When BaHg (Pm-3m) is calculated with r²SCAN, the formation energy from the elements is -0.59 eV atom⁻¹.

When B82-Zr2Al (P63/mmc) is calculated with GGA-PBEsol, the formation energy from the elements is -0.37 eV atom⁻¹.

We ran r²SCAN on Zr2Fe (I4/mcm) and found that its formation energy from the elements is 0.01 eV atom⁻¹.

When lithium orthotitanate (Cmcm) is calculated with r²SCAN, the formation energy from the elements is -2.58 eV atom⁻¹.